r2SCAN+SOC run on YbPb (P4/mmm), (110) surface, 7.5 Å film (remark: doubtful) finished: electron work function = 3.5 eV
DFT (PBEsol) run on Pd2La2Ge, (100)-cut slab, about 11 Å thick (on the ordered crystal's own axes) finished: electron work function = 2.8 eV